| crystal | system | functional | remark | result |
|---|---|---|---|---|
| ZnF<sub>2</sub> (110)/ZrSiO<sub>4</sub> (100) heterojunction | - | r2SCAN+rVV10 with HSE06 band edges | - | E<sub>v</sub>(ZnF<sub>2</sub>) - E<sub>v</sub>(ZrSiO<sub>4</sub>) -0.44 eV; E<sub>c</sub>(ZnF<sub>2</sub>) - E<sub>c</sub>(ZrSiO<sub>4</sub>) -0.77 eV |
| ScS (100) deposited on IrO<sub>2</sub> (110) | - | r2SCAN+rVV10 | - | work of separation W<sub>sep</sub> 3.88 J/m2; closest atomic contact across the interface 2.06 Å; ΔΦ (ScS relative to IrO<sub>2</sub>) -3.11 eV |
| AlN (10-10) with a ScGa<sub>3</sub> overlayer | - | DFT-r2SCAN | - | interface energy E<sub>int</sub> 1.55 J/m2 |
| Ag<sub>2</sub>GeS<sub>3</sub> (100) contacted by V<sub>3</sub>Ge (100) | - | r2SCAN+rVV10 with HSE06 band edges | this method failed a lab check: a barrier's change between two metals on one substrate | n-type Schottky barrier height 1.00 eV; p-type Schottky barrier height 0.62 eV |
| amorphous Y<sub>0.6</sub>Nb<sub>0.4</sub>O<sub>1.9</sub>/GaAs interface | - | DFT-r2SCAN | a learned potential made the glass; this method failed its lab check | dielectric film density 4.662 g/cm³; electronic dielectric constant of the gate insulator 3.880 |
| diamond (100) with a ZrW<sub>2</sub> overlayer | - | DFT-r2SCAN | - | interface energy E<sub>int</sub> 3.72 J/m2 |
| 3C-SiC (100) with a Pt<sub>2</sub>Ga<sub>3</sub> overlayer | - | DFT-r2SCAN | - | interface energy E<sub>int</sub> 0.69 J/m2 |
| In0.9375Al0.0625P/In0.5625Ga0.4375As0.625P0.375 on InP(001) | - | HSE06 + SOC | - | E<sub>c</sub>(In<sub>0.5625</sub>Ga<sub>0.4375</sub>As<sub>0.625</sub>P<sub>0.375</sub>) - E<sub>c</sub>(In<sub>0.9375</sub>Al<sub>0.0625</sub>P) -0.229 eV; E<sub>v</sub>(In<sub>0.9375</sub>Al<sub>0.0625</sub>P) - E<sub>v</sub>(In<sub>0.5625</sub>Ga<sub>0.4375</sub>As<sub>0.625</sub>P<sub>0.375</sub>) -0.356 eV; calculated band gap E<sub>g</sub> of In<sub>0.9375</sub>Al<sub>0.0625</sub>P 1.483 eV; calculated band gap E<sub>g</sub> of In<sub>0.5625</sub>Ga<sub>0.4375</sub>As<sub>0.625</sub>P<sub>0.375</sub> 0.899 eV |
| interface of AlSb<sub>0.1875</sub>As<sub>0.8125</sub> with Ge, coherently strained to (110)-oriented Ge | - | HSE06 + SOC | - | E<sub>v</sub>(AlSb0.1875As0.8125) - E<sub>v</sub>(Ge) -0.828 eV; calculated band gap E<sub>g</sub> of AlSb0.1875As0.8125 1.399 eV; calculated band gap E<sub>g</sub> of Ge 0.716 eV |
| monolayer α-In<sub>2</sub>Se<sub>3</sub> (tetrahedral In down) in contact with Rh (100) | - | r2SCAN+rVV10 | the sheet didn't stay whole | unrelaxed W<sub>sep</sub> 2.973 J/m2; interfacial separation d<sub>int</sub> 1.933 Å; contact work function 5.216 eV; VL shift on addition of the two-dimensional layer 0.127 eV |
| GaN (000-1) with a CaSi overlayer | - | r2SCAN with HSE06 band edges | this method failed its lab check | n-type Schottky barrier height 1.28 eV; p-type Schottky barrier height 1.87 eV |
| CuZn (110) deposited on BaF<sub>2</sub> (111) | - | r2SCAN+rVV10 | - | equilibrium interface separation d<sub>eq</sub> 2.37 Å |
| interstitial H at the AlN/GaN(0001) interface | 2.85×10¹⁴ per cm² | DFT-r2SCAN | - | ΔE (interstitial in GaN interior minus main interface site) 0.01 eV; energy at an interstitial site in the interface with respect to the main interfacial site 0.00 eV; ΔE (interstitial in AlN interior minus main interface site) 0.00 eV |
| Sc<sub>4</sub>C<sub>3</sub> (100) deposited on Ho<sub>2</sub>O<sub>3</sub> (100) | - | r2SCAN+rVV10 | - | work of separation W<sub>sep</sub> 2.76 J/m2; closest atomic contact across the interface 2.01 Å; interface dipole barrier 1.97 eV |
| Fm-3m BaF2(111) on Fm-3m NbN(100) | - | r2SCAN+rVV10 | this method missed its lab check | out-of-plane static ε<sub>r</sub> of the film 7.40 |
| CdTe (001) with a Re overlayer | - | DFT-r2SCAN | - | interface energy E<sub>int</sub> 1.72 J/m2 |
| Pm-3m ThTe(110) on F-43m CdSe(110) | - | r2SCAN+rVV10 | this method failed a lab check: work of separation | work of separation W<sub>sep</sub> 1.13 J/m2 |
| bilayer CaHBr | - | r2SCAN+rVV10 | - | ideal work of separation 0.27 J/m2; shear stiffness per unit area 31.4 GPa/nm; vertical distance between the layers' facing surface atoms 2.730 Å |
| MoTl/amorphous Al<sub>2</sub>O<sub>3</sub> gate stack | - | DFT-r2SCAN | a learned potential made the glass; this method failed a lab check: effective work function on HfO₂ | effective workfunction Φ<sub>eff</sub> 3.963 eV |
| hexagonal La (0001) deposited on BaMg<sub>2</sub>Sb<sub>2</sub> (0001) | - | r2SCAN+rVV10 | this method failed a lab check: work of separation | work of separation W<sub>sep</sub> 1.46 J/m2 |
| HfSiO<sub>4</sub> (101) deposited on body-centered cubic W (110) | - | r2SCAN+rVV10 | this method missed its lab check | out-of-plane static ε<sub>r</sub> of the film 11.6 |
| Ag<sub>3</sub>PO<sub>4</sub> (110)/NiO (100) heterojunction | - | r2SCAN+rVV10 with HSE06 band edges | - | E<sub>v</sub>(Ag<sub>3</sub>PO<sub>4</sub>) - E<sub>v</sub>(NiO) -0.07 eV; E<sub>c</sub>(Ag<sub>3</sub>PO<sub>4</sub>) - E<sub>c</sub>(NiO) -2.93 eV |
| P21 HfZrO4(001) on Im-3m Nb(100) | - | r2SCAN+rVV10 | this method missed its lab check | electronic contribution to the film's out-of-plane dielectric constant 4.79 |
| Cu (001) deposited on ZnTiO<sub>3</sub> (10−14) | - | r2SCAN+rVV10 | this method failed a lab check: a work of adhesion's change between two substrates | work of separation W<sub>sep</sub> 1.26 J/m2; adhesion energy W<sub>ad</sub> (capped at twice the metal's surface energy) 1.26 J/m2; equilibrium contact angle 112 ° |